Simulation summary

Task: estimate the G0W0 from PBE result for CsLaP₄O₁₂ (space group P2₁, #4) (single point on the r2SCAN geometry).
Answer: calculated smallest direct gap 8.76 eV